Crystal & System & Theory & Average in-plane Young's modulus Y_2D [N/m] \\
\hline
SnSiS2Se2 & sheet & PET-MAD-S 1.6+D3(BJ) (machine-learned potential) & 72.16 \\
Ga3In3SeS2Te3 & two-dimensional structure & PET-OMAD-S (machine-learned potential) & 43.57 \\
SnGePI & two-dimensional structure & LDA & 66.58 \\
SnS2 & two-dimensional structure & LDA & 72.79 \\
C & two-dimensional structure & GGA-PBEsol & 239.5 \\
AlN & two-dimensional structure & GGA-PBE & 114.1 \\
TaS2 & two-dimensional structure & optB88-vdW & 108.9 \\
AlBP2 & two-dimensional structure & PET-OMat-S+D3(BJ) (machine-learned potential) & 80.30 \\
GaInSeTe & two-dimensional structure & r²SCAN & 53.70 \\
ZrHf2Se6 & two-dimensional structure & SevenNet-l3i5 (machine-learned potential) & 51.99 \\
InGa2Al3Te6 & sheet & PET-OMat-S+D3(BJ) (machine-learned potential) & 52.86 \\
MgBr2 & two-dimensional structure & SevenNet-0 (machine-learned potential) & 22.16 \\